Calculated properties

orthorhombic CsNaS2 in Imm2, orthorhombic
functional: r²SCAN
cell volume per atom: 38 Å³/atom

orthorhombic HfSc3Ni2 in Fmm2, orthorhombic
functional: HSEsol
remark: without LO-TO splitting
top zone-centre optical mode: 227 1/cm

Ni2Au in I4/mmm
functional: r²SCAN
crystallographic density D_x: 13.46 g/cm^3
mean nearest-neighbour (NN) spacing: 2.493 Å
length of lattice vector a: 2.748 Å
length of lattice vector c: 10.27 Å
average distance from the Ni site to its 12 nearest neighbors: 2.612 Å

hexagonal WMoS4 in P-6m2, hexagonal, biaxially strained by +4.5% in the (0001) plane
functional: vdW-DF3-opt2
strain energy per atom: 57.80 meV atom⁻¹
half-trace of the in-plane stress tensor (compression negative): 10.97 GPa

hexagonal zirconium monotelluride in P-6m2, hexagonal, under uniaxial strain of -0.75% in the [11-20] direction
functional: HSE
near-Fermi-level density of states (DOS, window half-width ≈ 0.2 eV): 0.092 states/eV per atom
strain energy per atom: 0.404 meV atom⁻¹
uniaxial stress (+ tensile, − compressive): -0.772 GPa

Sn3SiGe4 in Amm2, +1% biaxial strain in the (100) plane
functional: SCAN
cell volume per atom: 27 Å³/atom

AgIn2 in R-3m
functional: HSE
ΔH_f: 0.0 eV per atom

hexagonal La2PdCuGe2 in P-6m2, hexagonal
functional: GGA-PBEsol
remark: without LO-TO splitting
top zone-centre optical mode: 233 1/cm

cubic LiLuNiSn in F-43m, cubic, biaxially strained by +1% in the (001) plane
functional: LDA
wavenumber of the lowest-lying optical phonon at the Brillouin zone centre (negative if imaginary): 147.6 1/cm

monoclinic SrPbNb2O8 in C2/m, monoclinic
functional: HSE
remark: without LO-TO splitting
top zone-centre optical mode: 927 1/cm

rhombohedral Ta2Nb3W in R-3m, rhombohedral
functional: HSE
cell volume per atom: 18 Å³/atom

L12 NbRu3 in Pm-3m, cubic, under uniaxial strain of +1% in the [001] direction
functional: GGA-PBEsol
remark: without LO-TO splitting
top zone-centre optical mode: 210 1/cm